DFT results

r2SCAN+rVV10 run on hydroxylated α-Al₂O₃(1-102) (4.1 terminal OH/nm², 4.1 bridging OH/nm²), loss peak (mostly the O-H stretch of hydrogen-bonded OH bonded to three Al) in the infrared difference spectrum (after less before, reacting groups only, field normal to the surface, 20 cm-1 line width) of the step O-H* + SiMe3(NMe2) → O-SiMe3* + HNMe2, 1.2 nm² surface cell (remark: not checked against measurements; the product may have lower forms) finished: IR intensity loss per cell (equivalent single line of the same peak height) = 420 km/mol
r2SCAN+rVV10 run on amorphous InGaZnO₄ with 6.9 OH/nm², loss peak (mostly the O-H stretch of weakly hydrogen-bonded OH bonded to two Zn) in the infrared difference spectrum (after less before, reacting groups only, field normal to the surface, 20 cm-1 line width) of the step O-HfCl3* + H2O → O-HfCl2(OH)* + HCl (earlier: HfCl4 binds at O-H and loses Cl as HCl), 1.2 nm² surface cell (remark: not checked against measurements; one small patch, and a learned potential made the glass; other bonds also changed, which the equation doesn't show; the product may have lower forms) finished: IR intensity loss per cell (equivalent single line of the same peak height) = 16 km/mol